DFT results

removal of a neutral H₂O fragment from Co(CO)₂(NO)(OH₂)⁺ in vacuum to leave Co(CO)₂(NO)⁺ | ωB97M-V//ωB97X-D3(BJ) (remark: not checked against measurements; spin-contaminated) | dissociation energy (T = 0 K): 1.10 eV
silicon, nearest-neighbor Cᵢ–Hᵢ pair, charge 0, spin 1/2, about C1 symmetry, nucleus: Si with 4 Si at 2.37 to 2.44 Å, 3.34 Å from the atom with the most spin | PBEsol on HSE06 geometries (remark: the isotropic part lacks core polarization) | ²⁹Si Fermi contact term: -52.2 MHz | b(²⁹Si) (A∥ = a + 2b): 1.17 MHz
vacuum-separated ZrO₂ (111) slab containing 8 cation layers and constructed from the monoclinic structure (space group P21/c), double-sided H₂O adsorption, 4 per side per 49 Å² cell | r2SCAN on r2SCAN+rVV10 geometries (remark: not checked against measurements) | relative energy ΔE taking the bulk m-phase (P21/c) and isolated H₂O at 0 K as zero: -37.4 meV per cation
Sr-site-substituted SrTiO₃ in the perovskite structure (1 Ba per 4 f.u.), (001) film at +3% biaxial strain, space group Pmm2 | r2SCAN+rVV10 (remark: not checked against measurements; for one orientation of the dopants; its symmetry isn't settled) | effective number of neighbours coordinating strontium: 11.4 | maximum displacement of strontium atoms from their ideal sites: 0.19 Å | average Ti–ligand bond length: 1.929 Å | length of the shortest bond to any titanium atom: 1.853 Å | effective number of neighbours coordinating titanium: 5 | maximum displacement of titanium atoms from their ideal sites: 0.22 Å
amorphous InGaZnO4 (cooled at 3 K/ps), O atom (neighbours Ga at 1.87 Å (which has 4 O), Ga at 1.98 Å (5 O), In at 2.16 Å (5 O); 2.53 Å from the defect) at interstitial H (charge 0; as H on metal; nearest metals In at 2.0 Å, Ga at 2.1 Å, Ga at 2.7 Å, Ga at 2.7 Å and In at 2.8 Å) | HSE06 on r2SCAN geometries (remark: a learned potential made the glass; the structure isn't a minimum in HSE06; this form is never the stable one in HSE06) | ¹⁷O isotropic hyperfine coupling constant: -9.2 MHz | principal ¹⁷O hyperfine coupling constant of smallest magnitude: 5.8 MHz | principal ¹⁷O HFCC (middle in magnitude): 6.2 MHz | principal value of A(¹⁷O) with the largest magnitude: -39.5 MHz
Gd/F co-substituted polar orthorhombic ZrO₂, Gd at 3.12% of the cation sublattice and F at 1.56% of the anion sublattice, stress-free boundary conditions, one quasirandom Zr₃₁GdO₆₃F simulation cell, whole-cell polarization switching that swaps polar and spacer layers | LDA (remark: the same calculation in r2SCAN+rVV10 missed its lab check; real films switch at far lower fields) | forward-switching intrinsic Ec, from the steepest gradient of the energy–polarization path: 9.9 MV/cm | ideal coercive field from the steepest point of the switching energy profile, backward: 8.4 MV/cm
gaseous RhI2, name: rhodium diiodide | binary-encounter-Bethe (BEB) theory on Hartree-Fock orbitals with an ωB97M-V threshold (remark: not checked against measurements; Hartree-Fock's electronic state may differ from DFT's; a ground state's spin is unsure) | total electron ionization (EI) cross-section maximum: 14.8 Å² | electron energy E_max at peak ionization cross section: 57 eV
α-cristobalite SiO2(101) with 4.9 single silanols per nm², band of the O-H stretch of hydrogen-bonded OH bonded to Si (the lower in wavenumber of 2 such; one mode per cell) at the reacting site before the step O-Hf(C5H5)(NMe2)2* → O-HfH(C5H5)(NMe2)* + MeN=CH2 (earlier: HfCp(NMe2)3 binds at O-H and loses NMe2 as HNMe2), 1.6 nm² cell | rev-vdW-DF2 | d_avg of the bonds involved in the stretching mode: 1.041 Å